Computed values

crystal; space group; case; functional; remark; result
α-Al2O3(0001) following HF adsorption on the bare surface to θ = 2.9 nm⁻²; -; removal of one surface atom as AlF3(g), 1.37 nm² cell; r2SCAN+rVV10; "not checked against measurements; an upper bound"; E_rem, lowest value among the sites found, any ligands sourced from the surface 6.79 eV
amorphous Ga-Zn mixed oxide with a molar Ga-to-Zn ratio of 2:1; -; O atom (bonded to 2 Ga and 1 Zn at 1.83 to 2.01 Å) (the higher in coupling of 2 such), defect-free, quenched sample 8; r2SCAN with semicore states; "such values missed their lab check; a learned potential made the glass"; ¹⁷O QCC (C_Q) 5.96 MHz
dissociation of adsorbed MoCl5 into adsorbed MoCl4 and Cl on Cl-precovered Mo(321) (7.2 Cl atoms per nm²); -; 1.11 nm² cell; rev-vdW-DF2; "this method puts whole depositions too far uphill; the layer rearranges into a higher form than its reference, and a lower one may exist; an adsorbed state may be short-lived; it may split as it lands"; reaction energy for separately adsorbed reactants and products -1.85 eV
reaction CH3CH(CH3)NC(CH3)NC(CH3)CH3* → CH3CH(CH3)NC(CH3)N* + CH3CCH3* on Al/Cu-terminated θ-CuAl2(101); -; -; r2SCAN+rVV10//rev-vdW-DF2; not checked against measurements; reaction energy for separately adsorbed reactants and products -0.16 eV
Sn at the Rh/TiN coincidence phase boundary with (111) planes facing each other and N-terminated TiN; -; substituting on the most compressed Rh site, one solute atom per 1.00 nm², matched at 16:13 surface cells, rotated by 13.9°, TiN strained by -0.4% and -0.4%; r²SCAN; "not checked against measurements; an idealized interface, with no sites tried inside the TiN"; segregation energy ΔE_seg from a bulk Rh substitutional site (negative if bound) 0.30 eV
surface-bound Al(CH3)2Cl on aluminum-terminated NiAl(100); -; -; detailed balance with unit sticking on r2SCAN+rVV10//rev-vdW-DF2; the same calculation in rev-vdW-DF2 missed its lab check on binding energies; "log10 k_des(200 °C) in s⁻¹ -4.6; log10 k_des(300 °C) in s⁻¹ -0.7; log10 k_des(400 °C) in s⁻¹ 2.0"
ZnInGaO4 (IGZO); R3m, rhombohedral; Sc_{Zn}, ordered model, charge +1, no free-carrier scattering, 1e20 defects/cm³; HSE06 (partly with r2SCAN force constants) + T-matrix and Boltzmann transport; "the same calculation in r2SCAN missed its lab check on dopants that give free carriers; the defect's scattering is probably a little low; the real, disordered material conducts heat much less well"; "average phonon-defect scattering rate at 1 THz 0.042 ns⁻¹; average phonon-defect scattering rate at 1.5 THz 0.23 ns⁻¹; average phonon-defect scattering rate at 2 THz 0.92 ns⁻¹"
CuCl(110); -; reaction Cu* + Cl* + HCOOH(g) → Cu(HCOO)* + HCl(g) at a top Cu atom (originally bonded to 3 Cl), 1.60 nm² cell; RPBE//r2SCAN+rVV10; "not checked against measurements; the whole slab distorted, so it may not be the real surface"; ligand uptake energy (negative = exothermic) 1.02 eV